Relaxed structures from a DFT study of As on Mg's site in MgZn3Se4 (P-43m)

They can include metastable forms and reference structures, such as a clean host or a free molecule. Learned potentials proposed many of the starting structures, and made any amorphous part.

A periodic cell (AsMg5Se24Zn18, charge -3), relaxed in DD-RSH-CAM:
48
Lattice="-5.7376 -5.7376 5.7376 -5.7376 5.7376 5.7376 -5.7376 0 -11.4751" pbc="T T T"
Zn -8.403 -0.015 -8.674
Se -7.089 1.452 -7.171
Se -9.756 -1.399 -7.14
Se -10.117 4.332 -7.006
Zn -8.656 2.834 -5.817
Mg -5.689 -0.04 -5.687
Zn -8.615 -3.02 -5.643
Se -10.099 -4.437 -4.371
Se -10.023 1.361 -4.304
Se -12.818 4.254 -4.344
Se -12.923 -1.54 -4.228
Se -7.171 -1.529 -4.247
Se -4.238 1.384 -4.188
Zn -11.351 -2.954 -2.934
Zn -8.591 -0.043 -2.859
Zn -11.523 2.802 -2.913
Zn -14.371 -0.194 -2.736
Zn -2.82 -0.11 -2.532
Se -7.192 1.51 -1.534
Se -7.296 -4.375 -1.411
Se -4.386 -1.697 -1.39
Se -9.985 -1.512 -1.444
Se -12.921 1.381 -1.442
Se -10.036 4.183 -1.439
Mg -5.538 0.178 -0.164
Mg -11.465 -0.064 0.002
Zn -8.561 -2.875 0.118
Zn -8.603 2.805 0.055
Se -7.157 -1.159 1.152
Se -12.963 -1.494 1.439
Se -10.023 1.362 1.505
Se -7.256 4.222 1.544
Se -4.368 1.426 1.68
Zn -5.274 -2.593 2.615
Zn -11.428 -2.816 2.843
Zn -14.448 -0.027 2.821
Zn -8.575 -0.183 2.93
Zn -11.549 2.71 2.911
Zn -5.738 2.923 3.046
Se -7.355 -3.109 3.449
Se -7.21 1.371 4.308
Se -10.092 -1.492 4.41
As -7.159 -4.986 4.971
Mg -5.757 -0.155 5.692
Mg -11.556 -0.031 5.831
Zn -8.518 2.812 5.817
Zn -8.51 -3.184 5.892
Se -9.904 1.319 7.205

A periodic cell (AsMg5Se24Zn18, atomic moments summing to 0.5 μB), relaxed in r2SCAN:
48
Lattice="-5.7376 -5.7376 5.7376 -5.7376 5.7376 5.7376 -5.7376 0 -11.4751" pbc="T T T"
Zn -8.624 0.034 -8.546
Se -10.003 -1.465 -7.167
Se -7.175 1.471 -7.194
Zn -8.643 -2.915 -5.661
Mg -11.475 0.017 -5.721
Mg -5.742 -0.021 -5.727
Zn -8.537 2.843 -5.667
Se -10.065 -4.336 -4.313
Se -12.919 -1.467 -4.252
Se -7.208 -1.478 -4.245
Se -9.99 1.467 -4.238
Se -13.024 4.155 -4.122
Zn -11.41 -2.91 -2.893
Zn -14.292 0.037 -2.872
Zn -2.905 0.004 -2.894
Zn -5.738 2.868 -2.855
Zn -8.594 -0.011 -2.842
Zn -11.408 2.85 -2.781
Se -7.213 -4.257 -1.464
Se -15.618 -1.571 -1.534
Se -10.003 -1.468 -1.461
Se -4.263 -1.469 -1.463
Se -7.2 1.475 -1.456
Se -12.933 1.471 -1.422
Se -9.965 4.292 -1.441
Zn -8.607 -2.87 -0.004
Mg -11.463 -0.014 0.02
Mg -5.742 -0.002 -0.018
Zn -8.599 2.862 0.015
Se -10.034 -4.254 1.452
Se -12.93 -1.449 1.508
Se -7.213 -1.449 1.455
Se -4.267 1.45 1.454
Se -10.002 1.47 1.482
Se -7.211 4.273 1.479
Zn -5.707 -2.808 2.85
Zn -14.373 0.055 2.84
Zn -5.74 2.856 2.848
Zn -8.606 -0.003 2.877
Zn -11.475 2.861 2.884
Se -7.317 -4.125 4.166
Se -10.028 -1.444 4.278
Se -7.205 1.477 4.276
As -6.111 5.379 5.387
Mg -11.509 0.008 5.738
Zn -8.634 2.843 5.748
Zn -8.639 -2.813 5.78
Se -10.036 1.449 7.223
